CdKSbCl6 in P312, -1% biaxial strain in the (0001) plane by DFT (r2SCAN) → strain normal to the (0001) plane 1.646 %
ordered Cd0.75Zn0.25S0.125Se0.875 in P3m1, +4.5% biaxial strain in the (0001) plane by hybrid DFT (HSE06) → strain normal to the (0001) plane -3.443 %
iron gallium silicide FeGa2Si in P63/mmc, -3.6% biaxial strain in the (0001) plane by DFT (r2SCAN) → strain normal to the (0001) plane 2.190 %
sodium lithium bismuth iodide NaLi2BiI6 in R3, -1.5% biaxial strain in the (0001) plane by DFT (r2SCAN) → strain normal to the (0001) plane 1.232 %
Al3B2P3As2 in R3m, +0.75% biaxial strain in the (0001) plane by hybrid DFT (HSE06) → strain normal to the (0001) plane -0.310 %
Al5GaSbAs5 in P3m1, -1.5% biaxial strain in the (0001) plane by hybrid DFT (HSE06) → strain normal to the (0001) plane 0.660 %
V2ZrS4Se2 in P-3m1, -2.25% biaxial strain in the (0001) plane by rVV10 → strain normal to the (0001) plane 1.486 %
Ga3Sr3Ge2SbO14 in P321, +1.5% biaxial strain in the (0001) plane by DFT (r2SCAN) → strain normal to the (0001) plane -1.138 %
vanadium cobalt germanide VCoGe in P63/mmc, -2.4% biaxial strain in the (0001) plane by DFT (r2SCAN) → strain normal to the (0001) plane 2.412 %
Rb2CsAt3 in P-3m1, +1% biaxial strain in the (0001) plane by DFT (r2SCAN) → strain normal to the (0001) plane -1.255 %
chromium molybdenum vanadium nitride Cr2MoVN4 in P3m1, +2.4% biaxial strain in the (0001) plane by DFT (r2SCAN) → strain normal to the (0001) plane -1.079 %
LiIO3 in P63, -0.8% biaxial strain in the (0001) plane by DFT (r2SCAN) → strain normal to the (0001) plane 0.278 %
Pb2SeTe in R-3m, +3% biaxial strain in the (0001) plane by DFT (r2SCAN) → strain normal to the (0001) plane -3.129 %
scandium gallium nitride Sc2GaN3 in P-3m1, -1% biaxial strain in the (0001) plane by DFT (r2SCAN) → strain normal to the (0001) plane 0.448 %
ScIn2AlN4 in R-3m, +2.4% biaxial strain in the (0001) plane by DFT (PBEsol) → strain normal to the (0001) plane -1.147 %
KNa2Au3SbP in R3m, -1.6% biaxial strain in the (0001) plane by DFT (r2SCAN) → strain normal to the (0001) plane 1.388 %
intermetallic ScPt2Zn3 in P6/mmm, +0.5% biaxial strain in the (0001) plane by DFT (r2SCAN) → strain normal to the (0001) plane -0.358 %
hexagonal CdSe, -1.5% biaxial strain in the (0001) plane by DFT (PBEsol) → strain normal to the (0001) plane 1.363 %
intermetallic FeRh2In in R-3m, +1% biaxial strain in the (0001) plane by DFT (r2SCAN) (remark: not the ground state) → strain normal to the (0001) plane -0.797 %
intermetallic Mn2NiPt9 in P-3m1, +1.6% biaxial strain in the (0001) plane by DFT (PBEsol) → strain normal to the (0001) plane -1.253 %
Si2CGe in P63mc, -2.25% biaxial strain in the (0001) plane by DFT (r2SCAN) → strain normal to the (0001) plane 0.953 %
Sn7Ge4Si in P3m1, +2.4% biaxial strain in the (0001) plane by DFT (r2SCAN) → strain normal to the (0001) plane -1.171 %
AuSn2Sb in R-3m, +2% biaxial strain in the (0001) plane by DFT (r2SCAN) → strain normal to the (0001) plane -2.738 %
SrMgSe2 in R-3m, +0.5% biaxial strain in the (0001) plane by DFT (r2SCAN) → strain normal to the (0001) plane -0.339 %
Hg2Cd4STe5 in P3m1, -2% biaxial strain in the (0001) plane by DFT (r2SCAN) → strain normal to the (0001) plane 1.670 %
SnGe3S2Se2 in R3m, -1% biaxial strain in the (0001) plane by DFT (PBEsol) → strain normal to the (0001) plane 1.165 %
ordered CdS0.25Se0.25Te0.5 in R3m, +0.5% biaxial strain in the (0001) plane by hybrid DFT (HSE06) → strain normal to the (0001) plane -0.393 %
Cd4Zn2SeTe5 in P3m1, -1.5% biaxial strain in the (0001) plane by hybrid DFT (HSE06) → strain normal to the (0001) plane 1.074 %
BeRb2Cs2AsP in R3m, +0.75% biaxial strain in the (0001) plane by DFT (r2SCAN) → strain normal to the (0001) plane -0.318 %
AlGaNP in R3m, -1% biaxial strain in the (0001) plane by DFT (r2SCAN) → strain normal to the (0001) plane 0.430 %
cesium potassium lead fluoride CsKPbF6 in P3m1, -2% biaxial strain in the (0001) plane by DFT (r2SCAN) → strain normal to the (0001) plane 2.151 %
nickel boride NiB4 in R-3m, -1% biaxial strain in the (0001) plane by DFT (r2SCAN) → strain normal to the (0001) plane 0.645 %